Calculations on an m-HfO2 (001) slab in vacuum (P21/c, 2 cation layers) (each surface carrying 2 added H2O per 26 Å²) with r2SCAN on r2SCAN+rVV10 geometries (remark: not checked against measurements; sensitive to the arrangement of H) yield a size of the vacuum-level shift from one face to the other of 0.00 eV.